Calculated properties

At the DFT-PBEsol level, SrCaZnAs$_2$ (Cmc2$_1$) (-0.8% biaxial strain in the (100) plane) shows a lowest optical phonon at the zone centre (negative if imaginary) of 77.39 cm⁻¹.